DFT results

Within PBEsol, Sr2Pt2In(100) in No. 15 (14.9-Å-thick slab) is found to have a density of states within about 0.2 eV of the Fermi level of 0.498 states/eV per atom.

Within PET-MAD-S 1.6 (machine-learned potential), ordered ScSe0.8S0.2 in No. 71 (remark: without LO-TO splitting) is found to have a highest zone-center phonon of 325 cm⁻¹.